First-principles data

r2SCAN+rVV10 run on BiSbW (C2/m) finished: formation enthalpy = 0.25 eV atom⁻¹
r²SCAN run on MnFe2Co4Ni2 intermetallic (P3m1) (remark: doubtful: it includes the strain energy of another functional's geometry) finished: formation enthalpy = 0.10 eV atom⁻¹